Calculated properties

## N2O* → NO* + N* step on the (0001) facet of Ru precovered with 1.3 DMBD per nm², 1.59 nm² cell, dmbd: 2,3-dimethylbutadiene
optB88-vdW//rev-vdW-DF2 results
remark: the same calculation in rev-vdW-DF2 missed its lab check on clean surfaces' barriers; the top lies below the separated reactants or products
forward activation barrier from the adsorbed reactant: -0.07 eV
activation energy of the reverse reaction from the separately adsorbed products: 2.23 eV
energy of the activated complex relative to the reactant in the gas phase: -1.34 eV

## SiH2Cl–Cl bond-breaking step SiH2Cl2* → SiH2Cl* + Cl* on Si-terminated CoSi2(111) with 0.7 iPr-dad nm⁻² preadsorbed, 1.49 nm² cell, iPr-dad: 1,4-diisopropyl-1,4-diazabutadiene
RPBE//rev-vdW-DF2 results
remark: the reactant is unbound in this method, so this means little
forward activation barrier from the adsorbed reactant: 0.79 eV

## decomposition of adsorbed SiH3N(C(CH3)(NCH(CH3)2))(CH(CH3)2) to adsorbed SiH2N(C(CH3)(NCH(CH3)2))(CH(CH3)2) and an adsorbed hydrogen atom on the Co/Si-terminated (100) surface of CoSi
r2SCAN+rVV10//rev-vdW-DF2 results
remark: the same calculation in rev-vdW-DF2 missed its lab check; a lower, chelated state may have been missed; it probably has a faster way to split; the slab's lower magnetic state isn't used
forward activation barrier from the adsorbed reactant: 0.59 eV

## reaction Rh(acac)(cod)* → Rh(cyclo[CCH2CH2CHCHCH2CH2CH])(acac)* + H* on Rh(211) precovered with 7.9 O per nm², 1.78 nm² cell, acac: acetylacetonate, cod: 1,5-cyclooctadiene
optB88-vdW//rev-vdW-DF2 results
remark: the same calculation in rev-vdW-DF2 missed its lab check on clean surfaces' barriers; the surface itself rearranges
forward activation barrier from the adsorbed reactant: 1.09 eV

## reaction cyclo[C(CHCH)CHCHCHCH]* → CHCHCHCHCCHCH* on Ni/Si-terminated NiSi(010) (axes b < a < c)
optB88-vdW//rev-vdW-DF2 results
remark: the same calculation in rev-vdW-DF2 missed its lab check
forward activation barrier from the adsorbed reactant: 1.10 eV

## the reaction RhCl(CO)2* → Rh(CO)2* + Cl* on Si-terminated MnP-type RhSi(011) (axes b < a < c) precovered with 20.2 Rh per nm², 1.58 nm² cell
rev-vdW-DF2 results
remark: this method missed its lab check on clean surfaces' barriers; the surface itself rearranges; an adsorbed state may be short-lived; it may split as it lands
forward activation barrier from the adsorbed reactant: 0.06 eV

## N2O* → N2* + O* on Mo(110) precovered with 10.7 CO/nm², cell cross-section 1.12 nm^2
rev-vdW-DF2 results
remark: this method missed its lab check on clean surfaces' barriers; an adsorbed state may be short-lived; the layer rearranges into a higher form than its reference, and a lower one may exist
forward activation barrier from the adsorbed reactant: 0.18 eV

## decomposition of surface-bound CH3NC(CH3)O to surface-bound CH3CNCH3 and oxygen adatom on Cu(111)
r2SCAN+rVV10//rev-vdW-DF2 results
remark: the same calculation in rev-vdW-DF2 missed its lab check
forward activation barrier from the adsorbed reactant: 1.79 eV

## H–O bond scission of OH* to H* + O* over the Hf/N termination of HfN(100)
r2SCAN+rVV10//rev-vdW-DF2 results
remark: the same calculation in rev-vdW-DF2 missed its lab check; the barrier may be too low, as DFT didn't follow the whole path
forward activation barrier from the adsorbed reactant: 1.47 eV

## decomposition of surface-bound AlHCl2 to surface-bound AlHCl and chlorine adatom on Co(0001)
r2SCAN+rVV10//rev-vdW-DF2 results
remark: the same calculation in rev-vdW-DF2 missed its lab check; a bond is so stretched that an adsorbate may be little more than its pieces; the saddle has no imaginary mode on a rigid slab
forward activation barrier from the adsorbed reactant: 0.07 eV

## reaction AlH(iPr-amd)* → Al(iPr-amd)* + H* on Al/Cu-terminated θ-CuAl2(101), iPr-amd: N,N'-diisopropylacetamidinate
r2SCAN+rVV10//rev-vdW-DF2 results
remark: the same calculation in rev-vdW-DF2 missed its lab check
forward activation barrier from the adsorbed reactant: 0.20 eV

## the reaction CHCCHCC* → CHCCHC* + C* on Ir(100)
r2SCAN+rVV10//rev-vdW-DF2 results
remark: the same calculation in rev-vdW-DF2 missed its lab check
forward activation barrier from the adsorbed reactant: 1.31 eV

## elementary step SiH3Cl* → SiH3* + Cl* on tetragonal MoSi2(112) (Si termination) with (CH3)3CN pre-adsorbed at 2.4 per nm², cell cross-section 1.65 nm^2
r2SCAN+rVV10//rev-vdW-DF2 results
remark: the same calculation in rev-vdW-DF2 missed its lab check on clean surfaces' barriers; the barrier may be too low, as DFT didn't follow the whole path
forward activation barrier from the adsorbed reactant: 1.33 eV
activation energy of the reverse reaction from the separately adsorbed products: 2.30 eV
energy of the activated complex relative to the reactant in the gas phase: 0.98 eV

## elementary step SiHCl3* → SiHCl2* + Cl* on tetragonal WSi2(112) (Si termination) with CO pre-adsorbed at 9.6 per nm², cell cross-section 1.24 nm^2
rev-vdW-DF2 results
remark: this method missed its lab check on clean surfaces' barriers; the surface itself rearranges; the layer rearranges into a lower form than its reference; the layer has a lower arrangement that the search missed; counts from the reactant's rearranged layer; the top may be too high, as its layer is in a higher form than the reactant's; the search may have missed a lower arrangement of the layer; may include a further rebuilding of the surface; the layer is metastable
forward activation barrier from the adsorbed reactant: 1.20 eV

## splitting of surface-bound AlCl3 into surface-bound AlCl2 and Cl on the Al/Ni-terminated (110) face of NiAl already carrying 3.2 PF3 adsorbates per square nanometer, cell cross-section 0.94 nm^2
r2SCAN+rVV10//rev-vdW-DF2 results
remark: the same calculation in rev-vdW-DF2 missed its lab check on clean surfaces' barriers
forward activation barrier from the adsorbed reactant: 0.32 eV
energy of the activated complex relative to the reactant in the gas phase: -1.32 eV
transition-state destabilisation relative to the clean surface, both energies referenced to the gas (positive = less stable): 0.19 eV

## Ta(CH3O)3(NH)* + CH3O* formation from Ta(CH3O)4(NH)* on the (10-11) plane of ε-TaN with a terminating N layer
RPBE//rev-vdW-DF2 results
remark: the barrier may be too low, as DFT didn't follow the whole path
forward activation barrier from the adsorbed reactant: 0.03 eV

## adsorbed CF2C(O)CC(CF3)O → adsorbed CF2C(O)CC(CF2)O + adsorbed F on η2-CuAl(001) with Al/Cu termination, lattice axes labelled so that b < c < a
rev-vdW-DF2 results
remark: this method missed its lab check
forward activation barrier from the adsorbed reactant: 0.43 eV

## the reaction CH3CNH* → CH2CNH* + H* on Pt(111)
optB88-vdW//rev-vdW-DF2 results
remark: the same calculation in rev-vdW-DF2 missed its lab check
forward activation barrier from the adsorbed reactant: 1.42 eV

## reaction AlH3(N(CH3)3)* → AlH2(N(CH3)3)* + H* on Al/Sc-terminated Al3Sc(111) precovered with 2.5 Me-amd per nm², 2.03 nm² cell, Me-amd: N,N'-dimethylacetamidinate
rev-vdW-DF2 results
remark: this method missed its lab check on clean surfaces' barriers; the layer rearranges into a higher form than its reference, and a lower one may exist; it may split as it lands
forward activation barrier from the adsorbed reactant: 0.09 eV

## Cl transfer to the surface (NiCl2* → NiCl* + Cl*) on the Si-terminated NiSi2(111) slab with a preadsorbed I layer of 6.1 atoms nm⁻², cell cross-section 1.15 nm^2
RPBE//rev-vdW-DF2 results
remark: a bond is so stretched that an adsorbate may be little more than its pieces; further bonds break past the saddle
forward activation barrier from the adsorbed reactant: 0.10 eV

## reaction Ru(cyclo[CCHCHCHCH])(Cp)* → Ru(Cp)* + cyclo[CCHCHCHCH]* on Al/Ru-terminated RuAl(110)
RPBE//rev-vdW-DF2 results
remark: an adsorbate's ring lies on the surface, and has nearly left its metal; the barrier may be too low, as DFT didn't follow the whole path
forward activation barrier from the adsorbed reactant: 0.74 eV

## dissociation of adsorbed SiH3CH3 into adsorbed SiH2CH3 and adsorbed H on Ni-terminated δ-Ni2Si(100), axes ordered b < a < c, at a CH2CHCH2 precoverage of 2.9 nm⁻², cell cross-section 1.05 nm^2
r2SCAN+rVV10//rev-vdW-DF2 results
remark: the same calculation in rev-vdW-DF2 missed its lab check on clean surfaces' barriers; the layer rearranges into a higher form than its reference, and a lower one may exist
forward activation barrier from the adsorbed reactant: 0.00 eV
activation energy of the reverse reaction from the separately adsorbed products: 0.19 eV
energy of the activated complex relative to the reactant in the gas phase: -1.51 eV
transition-state destabilisation relative to the clean surface, both energies referenced to the gas (positive = less stable): 0.37 eV

## SiBr2I* → SiBr2* + I* on the Sc/Si-terminated ScSi(010) surface (lattice constants c < a < b)
RPBE//rev-vdW-DF2 results
remark: the saddle is mainly another motion than the bond's breaking; further bonds break past the saddle
forward activation barrier from the adsorbed reactant: 0.15 eV

## reaction SiH2I2* → SiH2I* + I* on Si-terminated Mo3Si(110) precovered with 3.0 CO per nm², cell cross-section 1.35 nm^2
r2SCAN+rVV10//rev-vdW-DF2 results
remark: the same calculation in rev-vdW-DF2 missed its lab check on clean surfaces' barriers; it may split as it lands
forward activation barrier from the adsorbed reactant: 0.14 eV